Formula  Symmetry  Case  Functional  Remark  Initial-state Si 2p BE shift vs. pristine bulk (one atom, 2.7 Å from defect center) [eV]  Average change in silicon 2p binding energy from its perfect-crystal value for 2 atoms 2.9 Å from the defect center (initial-state approximation) [eV]  Average change in silicon 2p binding energy from its perfect-crystal value for 2 atoms 3.6 Å from the defect center (initial-state approximation) [eV]  Average change in silicon 2p binding energy from its perfect-crystal value for 2 atoms 3.7 Å from the defect center (initial-state approximation) [eV]
4H-SiC  P63mc  Al on Si's site next to interstitial C, 4H polytype, charge +1, on the Si site with 4 C at 1.89 to 1.90 Å and the C site with 4 Si at 1.89 Å  r²SCAN  such values missed their lab check; the frozen core may make Si's shifts 10 to 20% too large  0.70  0.85  0.19  0.21